Simulation summary

rev-vdW-DF2 run on the transition state for diffusion of B into the ferromagnetic Co(0001) surface, 2.1 B atoms/nm², between its most stable site up to 2.15 Å deep and that 2.15 to 4.3 Å deep finished: ν⊥(B) (lower of two modes perpendicular to the path, fixed host) = 793 cm^-1, higher frequency of the two B modes orthogonal to the reaction coordinate in a rigid host = 794 cm^-1
optB86b-vdW run on two-quintuple-layer α-In2Se3 slab with stacking sequence AcBbA-BcCaB and both tetrahedral sides adjoining the van der Waals gap, -1% equibiaxial strain, bottom-up stacking notation, uppercase anions (remark: not checked against measurements; a layer's own planes slip at some shifts, so it may keep its form only by symmetry) finished: VBM relative to the vacuum level above = -6.375 eV, E_CBM − E_vac (top side) = -5.878 eV